| crystal | space group | method | remark | result |
|---|---|---|---|---|
| trigonal Ba2SnS3 | P-3m1, trigonal | GGA-PBEsol | - | elastic constant C13 40.88 GPa; elastic constant C33 73.13 GPa; elastic constant C44 38.21 GPa; Poisson's ratio (Hill average) 0.286; longitudinal speed of sound in a polycrystal 4.270 km/s; transverse speed of sound in a polycrystal 2.336 km/s |
| trigonal Hf2TiS3Se3 | P3m1, trigonal | HSE06+D3(BJ) | doubtful: it includes the strain energy of another functional's geometry | energy of formation -1.58 eV/atom |
| monoclinic Ca3SnPb2Se6 | C2/m, monoclinic | HSE | - | calculated band gap 0.63 eV |
| orthorhombic ordered Zn0.2Hg0.8S0.2Te0.8 | Imm2, orthorhombic | GGA-PBEsol | - | lowest optical phonon at the zone centre (negative if imaginary) 13.36 cm⁻¹ |